DFT results

Calculations on In8La2Mg (P4/mmm) with r2SCAN yield a mean Bader basin volume V_Bader of La of 24.0 Å^3, a mean Bader basin volume V_Bader of Mg of 6.6 Å^3 and a mean Bader basin volume V_Bader of In of 30.3 Å^3.

With r2SCAN+rVV10, we obtain for ordered Cs2K0.5Na0.5Sb (P-6m2) a mean Bader basin volume V_Bader of Cs of 44.1 Å^3, a mean Bader basin volume V_Bader of K of 25.9 Å^3, a mean Bader basin volume V_Bader of Na of 15.8 Å^3 and a mean Bader basin volume V_Bader of Sb of 73.8 Å^3.

Calculations on Bi2SrZn2 (P-3m1) with r2SCAN+rVV10 yield a mean Bader basin volume V_Bader of Sr of 21.0 Å^3, a mean Bader basin volume V_Bader of Zn of 19.4 Å^3 and a mean Bader basin volume V_Bader of Bi of 41.8 Å^3.

Calculations on Ga3PdRu2Sc3 (P-62m) with r2SCAN yield a mean Bader basin volume V_Bader of Sc of 10.7 Å^3, a mean Bader basin volume V_Bader of Ru of 23.6 Å^3, a mean Bader basin volume V_Bader of Pd of 20.6 Å^3 and a mean Bader basin volume V_Bader of Ga of 16.9 Å^3.

Calculations on BiMnSe2 (R-3m) with r2SCAN+rVV10 yield a mean Bader basin volume V_Bader of Bi of 33.7 Å^3, a mean Bader basin volume V_Bader of Mn of 10.7 Å^3 and a mean Bader basin volume V_Bader of Se of 27.4 Å^3.

Calculations on B4Ca3H12O3 (Cmc21) with r2SCAN yield a mean Bader basin volume V_Bader of Ca of 12.6 Å^3, a mean Bader basin volume V_Bader of H of 9.3 Å^3, a mean Bader basin volume V_Bader of B of 3.1 Å^3 and a mean Bader basin volume V_Bader of O of 15.4 Å^3.

Calculations on Ba2MgAl (Cmcm) with r2SCAN yield a mean Bader basin volume V_Bader of Ba of 34.5 Å^3, a mean Bader basin volume V_Bader of Mg of 23.3 Å^3 and a mean Bader basin volume V_Bader of Al of 55.5 Å^3.

Calculations on Na2NpTaN4 (P2/m) with r2SCAN yield a mean Bader basin volume V_Bader of Na of 8.4 Å^3, a mean Bader basin volume V_Bader of Np of 15.7 Å^3, a mean Bader basin volume V_Bader of Ta of 10.5 Å^3 and a mean Bader basin volume V_Bader of N of 15.7 Å^3.

Calculations on Hf2AlGe (P21/m) with r2SCAN yield a mean Bader basin volume V_Bader of Hf of 16.4 Å^3, a mean Bader basin volume V_Bader of Al of 16.5 Å^3 and a mean Bader basin volume V_Bader of Ge of 24.5 Å^3.

Calculations on B2InIr2 (Fddd) with r2SCAN yield a mean Bader basin volume V_Bader of Ir of 18.7 Å^3, a mean Bader basin volume V_Bader of In of 16.2 Å^3 and a mean Bader basin volume V_Bader of B of 7.8 Å^3.

With r2SCAN+U, we obtain for KNa2CrF6 (P21/c) a mean Bader basin volume V_Bader of K of 19.5 Å^3, a mean Bader basin volume V_Bader of Na of 8.7 Å^3, a mean Bader basin volume V_Bader of Cr of 7.5 Å^3 and a mean Bader basin volume V_Bader of F of 15.7 Å^3.

With r2SCAN, we obtain for LiAl(PO4)(OH) (P-1) a mean Bader basin volume V_Bader of Li of 3.0 Å^3, a mean Bader basin volume V_Bader of Al of 3.2 Å^3, a mean Bader basin volume V_Bader of H of 1.7 Å^3, a mean Bader basin volume V_Bader of P of 2.7 Å^3 and a mean Bader basin volume V_Bader of O of 13.9 Å^3.